r2SCAN on HSE06 geometries gives Ge on La's site in hexagonal La2O3 (space group P-3m1) (charge 0, spin 1/2, about C3v symmetry, nucleus: La with 7 O at 2.35 to 2.67 Å, 3.48 Å from the atom with the most spin, mean of 3 alike) (remark: this charge is never the stable one; the isotropic part lacks core polarization) an isotropic ¹³⁹La hyperfine coupling a of 16.1 MHz and an axial ¹³⁹La hyperfine coupling b (A∥ = a + 2b) of 0.71 MHz.